First-principles data

Formula  Space group  Case  Functional  Remark  Result
Ba2KRbP2  P-4m2  (1+1) SL  GGA-PBEsol  -  reciprocal of the direction-averaged inverse hole effective mass 1.138 m0; Hill-averaged shear modulus G_H 11.07 GPa; modulus of elasticity (Hill average) 29.02 GPa; Hill-averaged Poisson ratio 0.310; longitudinal sound velocity v_l (polycrystalline) 3.410 km s⁻¹; polycrystalline transverse sound velocity 1.788 km s⁻¹
Cd2HgMgSe4  P222_1  (2+2) SL  r2SCAN meta-GGA  -  reciprocal of the direction-averaged inverse hole effective mass 0.277 m0
Hg2Zn3MgS2Se4  Cm  -  r2SCAN meta-GGA  -  reciprocal of the direction-averaged inverse hole effective mass 0.296 m0
Sc2AgCuS4  I-4  (1+1) SL  rSCAN  doubtful  reciprocal of the direction-averaged inverse hole effective mass 1.690 m0
Al2ScLaO6  P4/mmm  (1+1) SL  MS2  -  reciprocal of the direction-averaged inverse hole effective mass 0.856 m0
RbBrF  I4/mmm  -  r2SCAN meta-GGA  -  reciprocal of the direction-averaged inverse hole effective mass 2.160 m0
CuNaClI  P3m1  -  r2SCAN+D4  doubtful  reciprocal of the direction-averaged inverse hole effective mass 0.765 m0
HfZnO3  R3c  -  mBJ  doubtful  reciprocal of the direction-averaged inverse hole effective mass 4.059 m0
InAlK2Sb2  P2/m  (2+2) SL  SG4  doubtful: the gap is so narrow that the bands may be inverted  reciprocal of the direction-averaged inverse hole effective mass 0.433 m0
Ga3AgP2Se2  P-4m2  -  HLE16  doubtful  reciprocal of the direction-averaged inverse hole effective mass 0.496 m0
CsKV2N4  F-43m  -  GGA-PBEsol  doubtful  reciprocal of the direction-averaged inverse hole effective mass 0.253 m0
ZnGePSb  Cc  -  MS0  -  reciprocal of the direction-averaged inverse hole effective mass 0.129 m0
SnMgO3  Cmcm  -  TPSS  doubtful  reciprocal of the direction-averaged inverse hole effective mass 2.089 m0
Ga2Se2S  I4_1md  -  r2SCAN meta-GGA  -  reciprocal of the direction-averaged inverse hole effective mass 0.447 m0; median photon energy hν for optical transitions 5.994 eV
B2AsP  P-4m2  (3+3) SL  DFT-LDA  -  reciprocal of the direction-averaged inverse hole effective mass 0.265 m0; median photon energy hν for optical transitions 5.824 eV
CdCu2GeSe2S2  Fmm2  (1+1) SL  HLE17  -  reciprocal of the direction-averaged inverse hole effective mass 0.473 m0